Compound  Case  Theory  Remark  Result
slab model of the tetragonal Hf0.5Zr0.5O2 (001) surface (P42/nmc, free-standing, 6 cation layers)  cations ordered in alternating Hf and Zr planes, 4 H2O added to each face of the 26 Å² surface cell, Miller indices for a 3.6 × 3.6 × 5.2 Å cell  r2SCAN on r2SCAN+rVV10 geometries  the same calculation in r2SCAN+rVV10 missed its lab check; the film left that phase as it relaxed, and what it became depends on the search  total-energy change on adsorption per H2O added to the pristine slab (negative if stabilizing) -1.032 eV
freestanding AlN thin film with (0001) orientation and 3 cation layers derived from the wurtzite structure (P63mc)  2×2 in-plane cell, positive termination decorated with F⁻ and negative termination with H⁺, 3 of each per 33 Å²  r2SCAN+rVV10  not checked against measurements; rough, as the bare film leaves this phase  energy of reaction of the pristine film with HF, per charge pair formed on its faces (negative if exothermic) -2.850 eV
a free-standing (100) film of 8 cation layers cut from tetragonal (P42/nmc) HfO2  indexed on a 3.6 × 3.6 × 5.2 Å cell, with 3 × (O replaced by NH) on each face per 37 Å² cell  one-shot HSE06 on r2SCAN+rVV10 orbitals and geometries  not checked against measurements; it may have no barrier to the lower form; rough, as the bare film leaves this phase; only metastable  ΔE per O → NH substitution vs. the bare slab (NH3 in, H2O out, negative if favorable) 1.103 eV
unsupported 8-cation-layer (011) slab cleaved from ferroelectric o-ZrO2 (Pca21)  1 O²⁻ relocated to the positive face from the negative face for every 76 Å², 1 by 2 surface cell, polar direction parallel to c  one-shot HSE06 on r2SCAN+rVV10 orbitals and geometries  not checked against measurements; rough, as the bare film leaves this phase  formation energy per surface charge pair, referenced to the bare film (negative values are favorable) 2.735 eV
free-standing TiO2 in the rutile structure (P42/mnm, (001) slab, thickness = 10 cation layers)  2×2 surface unit cell, area 84 Å², NH3 adsorbed on both sides, 2 on each  r2SCAN+rVV10  -  total-energy change on adsorption per NH3 added to the pristine slab (negative if stabilizing) -1.314 eV
a free-standing (0001) film of 2 cation layers cut from wurtzite (P63mc) GaN  2×2 cell, with 3 × (OH⁻ added on the positive face and H⁺ added on the negative face) per 35 Å² cell  PBEsol on r2SCAN+rVV10 geometries  not checked against measurements; rough, as the bare film leaves this phase  energy of reaction of the pristine film with H2O, per charge pair formed on its faces (negative if exothermic) -1.615 eV